Calculated properties

BEEF-vdW gives a neutral Pd-on-Mg antisite in MgPdSrZn (R3m) (pure-element reservoirs, 32-atom supercell) (remark: doubtful: it includes the strain energy of another functional's geometry) an E_f of -0.55 eV.
GGA-PBEsol gives Fe6Ge2Si (P-62m) an average volume per atom of 11.7 Å^3/atom.
HSE predicts that the (001) surface of Ag4Cu5 (P-1) (thickness t = 17.5 Å) has a density of states within about 0.2 eV of the Fermi energy of 0.239 states/eV per atom.
GGA-PBEsol predicts that In2SbBi (I-42d) has a heat of formation of -0.02 eV atom⁻¹.
r²SCAN gives the (101) surface of Cu4MoPt5 (P4/mmm) (thickness t = 5.4 Å) a density of states within about 0.2 eV of the Fermi energy of 0.799 states/eV per atom.
r²SCAN gives Fe substituting for Sn in rock-salt SnSe (Fm-3m) (1 in 16) a total magnetization of the cell of 4 μB and a maximum site-projected spin moment of 3.373 μB.
r2SCAN+SOC predicts that substitutional Sc on the Ta site in Co2CuTa (P4/mmm) (substitution level 1/8) has an energy of substitution of -0.16 eV.
DFT-LDA predicts that Al3InSe4 (Cm) has an average volume per atom of 25.3 Å^3/atom.